Simulation summary

Within r²SCAN+rVV10, the reaction Ge-S + H2 → Ge-H + H-S of one molecule with one Ge-S bond in amorphous GeS2 (at one 2.14 Å bond picked for a low product, with the attacked Ge bonded to 3 S, and the leaving S to 2 Ge at an angle of 104° to the bond, with the molecule beside it, before it reacts) (remark: a learned potential made the glass) is found to have a partial charge of the attacked germanium from Bader analysis of 1.31 e, a QTAIM charge of the leaving S atom of -0.64 e, a Bader effective charge of the attacking H atom from the molecule of -0.01 e and a Bader charge on the transferred H atom of 0.00 e. The reaction Ge-Se + HF → Ge-F + H-Se of one molecule with one Ge-Se bond in glassy GeSe (pristine site before the molecule arrives: 2.4 Å Ge–Se bond selected for low product energy, Ge coordinated by 4 Se, leaving Se by 2 Ge, angle to the bond 94°) was studied in r²SCAN+rVV10 (remark: a learned potential made the glass), where its partial charge of the attacked germanium from Bader analysis equals 0.96 e and its QTAIM charge of the leaving Se atom equals -0.45 e. Within r²SCAN+rVV10, the reaction Ge-Se + NH3 → Ge-NH2 + H-Se of one molecule with one Ge-Se bond in glassy GeSe2 (product of attack on a representative 2.35 Å Ge–Se bond, attacked Ge initially coordinated by 4 Se, leaving Se by 2 Ge at 107° to that bond) (remark: a learned potential made the glass) is found to have a partial charge of the attacked germanium from Bader analysis of 1.27 e, a QTAIM charge of the leaving Se atom of -0.35 e, a partial charge (Bader) on the molecule's N of -1.33 e and a Bader charge on the transferred H atom of 0.06 e. The reaction Ge-O + HBr → Ge-Br + H-O of one molecule with one Ge-O bond in glassy GeO2 (pristine network before the molecule arrives, at one representative 1.74 Å bond from the attacked Ge in its GeO4 unit to the leaving O, which bridges 2 Ge at 127°) was studied in r²SCAN+rVV10 (remark: a learned potential made the glass), where its partial charge of the attacked germanium from Bader analysis equals 2.51 e and its QTAIM charge of the leaving O atom equals -1.25 e.